cyclo[CCCCH(O)CH]_ad → CCHCH(O)CC_ad on the (101̄5) surface of Ru by harmonic transition-state theory on optB88-vdW//rev-vdW-DF2 (remark: the same calculation in rev-vdW-DF2 missed its lab check on barriers) -> log10(kf/s⁻¹) at 200 °C 5.4, log10(kf/s⁻¹) at 300 °C 6.8, log10(kf/s⁻¹) at 400 °C 7.7, lg(k_rev/s⁻¹) at 300 °C 0.8
elementary step CHCHCHCH(C)O* + * → CHCCHCH(C)O* + H* on Mo(111) by harmonic transition-state theory on r2SCAN+rVV10//rev-vdW-DF2 (remark: the same calculation in rev-vdW-DF2 missed its lab check on barriers) -> log10(kf/s⁻¹) at 200 °C 5.2, log10(kf/s⁻¹) at 300 °C 6.6, log10(kf/s⁻¹) at 400 °C 7.7, log10 of the reverse rate coefficient in s⁻¹ per surface site at 300 °C, for unit coverages of the reacting species 5.0
step in which adsorbed H₂O and adsorbed I react to give adsorbed HI and adsorbed OH on Rh(111) by harmonic transition-state theory on rev-vdW-DF2 (remark: this method missed its lab check on barriers) -> log10 of the site-normalized forward rate constant in s⁻¹ at unit coverages, 200 °C -7.9, log10 of the site-normalized forward rate constant in s⁻¹ at unit coverages, 300 °C -4.5, log10 of the site-normalized forward rate constant in s⁻¹ at unit coverages, 400 °C -2.1, log10 of the reverse rate coefficient in s⁻¹ per surface site at 300 °C, for unit coverages of the reacting species 11.9
scission of surface-bound CHNH₂ into surface-bound NH₂ and CH on Ir(111) by harmonic transition-state theory on r2SCAN+rVV10//rev-vdW-DF2 (remark: the same calculation in rev-vdW-DF2 missed its lab check on barriers) -> log10(kf/s⁻¹) at 200 °C 2.7, log10(kf/s⁻¹) at 300 °C 4.7, log10(kf/s⁻¹) at 400 °C 6.1, log10 of the reverse rate coefficient in s⁻¹ per surface site at 300 °C, for unit coverages of the reacting species 0.6